Calculated properties

Calculations on Hg2 Mn2 Se1 Te3 (P3m1) with PBEsol (remark: not the ground state) yield a bulk modulus of 43 GPa. Calculations on ordered In0.6Ga0.4P (Imm2) with PET-MAD-S 1.6 (machine-learned potential) yield a bulk modulus of 70 GPa. Calculations on Cd1 In4 P4 Se1 (R3m) with PBEsol yield a bulk modulus of 64 GPa. With PBEsol, we obtain for TiNbMn4 (F-43m) a bulk modulus of 217 GPa. With SevenNet-0 (machine-learned potential), we obtain for In1 Pt6 Si1 (P4/mmm) a bulk modulus of 225 GPa. With PBEsol, we obtain for Cu1 Li1 Zr4 (Cmmm) a bulk modulus of 93 GPa. Calculations on TaAu5 (C2/m) with PBEsol yield a bulk modulus of 178 GPa. With PET-OMat-S (machine-learned potential), we obtain for Mg4 S1 Se1 Te2 (Amm2) a bulk modulus of 39 GPa. Calculations on LiBeAs (P63mc) with PET-MAD-S 1.6 (machine-learned potential) yield a bulk modulus of 68 GPa. With optPBE-vdW, we obtain for Au1 Ba2 O6 Y1 (Fm-3m) a bulk modulus of 127 GPa. Calculations on ordered Rb1.5K0.5Se (P-4m2) with PBEsol yield a bulk modulus of 16 GPa. With rVV10, we obtain for Ca2 In2 S5 (P-3m1) a bulk modulus of 42 GPa.